Calculated properties

formula  symmetry  functional  B$_{0}$ [GPa]
Al$_{4}$C$_{6}$Hf$_{3}$  #166  r2SCAN  205
ThNiAg  P-62m  r2SCAN  110
ScTi4N5  Immm  r2SCAN  277
Cd$_{4}$STe$_{3}$  #25  r2SCAN+rVV10  46
alpha-Na$_{2}$O$_{3}$Pt  -  r2SCAN  110
lithium trisilicate  #57  r2SCAN  75
CdSe$_{3}$Zn$_{2}$  #44  r2SCAN+rVV10  63
BaBPO5  P3221  r2SCAN  89
ternary skutterudite Ge$_{3}$Ir$_{2}$S$_{3}$  #148  r2SCAN  134
InNi$_{2}$Sc$_{2}$  #127  r2SCAN+rVV10  110
PbTe$_{2}$  #140  r2SCAN+rVV10  44
Ag3P11  Cm  r2SCAN  59
CoHf6N4  Cmcm  r2SCAN  221
IST  #71  r2SCAN+rVV10  53
Cd$_{3}$S$_{2}$Te  #43  r2SCAN+rVV10  55
wurtz-kesterite Ag$_{2}$S$_{4}$SiZn  -  r2SCAN+rVV10  71
La$_{4}$Mn$_{3}$RuSi$_{4}$  #115  r2SCAN+rVV10  65
bismuth zinc oxyborate  #32  r2SCAN  103
Mg$_{2}$S$_{4}$SeZn$_{3}$  #8  r2SCAN  68
O$_{8}$SnTi$_{3}$  #65  r2SCAN  228
LiMnO$_{4}$Ti  #15  r2SCAN  125
AgIrNd$_{2}$  #11  r2SCAN  78
SbSn$_{5}$Te$_{4}$  #139  r2SCAN  44
In$_{3}$S$_{2}$Se$_{2}$  #12  r2SCAN+rVV10  53
CuInMgTe$_{3}$  #20  r2SCAN+rVV10  47
FeO$_{3}$Sr$_{2}$  #71  r2SCAN  105
BaSrCoN2  C2/m  r2SCAN  55
N$_{6}$ScZr$_{5}$  #12  r2SCAN  256
Ag$_{2}$Pd$_{5}$Th  #139  r2SCAN+rVV10  150
CaCd$_{2}$Te$_{3}$  #9  r2SCAN+rVV10  36
As$_{5}$Y$_{6}$  #12  r2SCAN  71
gallium vanadate  #63  r2SCAN  112